Simulation summary

[optB88-vdW//rev-vdW-DF2] the reaction HCO* → CH* + O* on Co/Si-terminated CoSi(100) precovered with 13.7 Si per nm², 1.17 nm² cell (remark: the same calculation in rev-vdW-DF2 missed its lab check on clean surfaces' barriers; the surface itself rearranges; the barrier may be far too high, as the path may not begin at the reactant's lowest pose): activation barrier from the adsorbed reactant = 1.19 eV